Simulation summary

formula & symmetry & theory & remark & magnetization M [μB per atom] \\
\hline
SrCu2SiTe4 & I-42m & HSE06+D3 & - & 0.00 \\
Mg2Ga & Pnnm & r2SCAN & - & 0.00 \\
tetragonal mercury zinc gold oxide (Hg3ZnAu8O16) & P-4, no. 81 & r2SCAN+rVV10 & - & 0.00 \\
HfMoTe2S2 & P3m1 & r2SCAN & - & 0.00 \\
hexagonal ruthenium monosilicide & P-6m2, no. 187 & r2SCAN & - & 0.00 \\
tetragonal magnesium mercury telluride (MgHg3Te4) & I-42m, no. 121 & r2SCAN+rVV10 & - & 0.00 \\
NiAl9 & P4/mmm & r2SCAN & - & 0.00 \\
trigonal Hf6O2N & P-31m, no. 162 & r2SCAN & - & 0.00 \\
hexagonal Ti3SiN2 & P63/mmc, no. 194 & r2SCAN & - & 0.00 \\
NiPd3O6 & Pbam & r2SCAN+U & - & 0.00 \\
tetragonal Be2SiS4 & I-42m, no. 121 & HSE06 & - & 0.00 \\
TlCaF3 & R3c & r2SCAN & - & 0.00 \\
tetragonal promethium sulfide (Pm3S4) & I-42d, no. 122 & r2SCAN+rVV10 & 4f moments left out & 0.00 \\
orthorhombic Mg2ZnIn2GaAs3Se3 & Pmm2, no. 25 & r2SCAN & - & 0.00 \\
cubic intermetallic LiMgAl6 & Fm-3m, no. 225 & PBEsol & - & 0.00 \\
Sn5PoTe4 & I4mm & r2SCAN+rVV10 & - & 0.00 \\
BeAl2Ta2O9 & Cc & r2SCAN & - & 0.00 \\
Mg4Nb2WO12 & R-3 & r2SCAN & - & 0.00 \\
TiRu7O16 & Immm & r2SCAN & - & 0.08 \\
trigonal Ag5Au5Ga2Al33N35 & P3m1, no. 156 & r2SCAN & - & 0.00 \\
cubic potassium hexaboride & Pm-3m, no. 221 & r2SCAN & - & 0.00 \\
trigonal lithium aluminum molybdenum nitride (LiAlMo2N4) & P-3m1, no. 164 & r2SCAN & - & 0.00 \\
CoB & Cmcm & r2SCAN & the magnetic order is undecided & 0.00 \\
trigonal CaAs2O6 & P-31m, no. 162 & HSE06 & - & 0.00 \\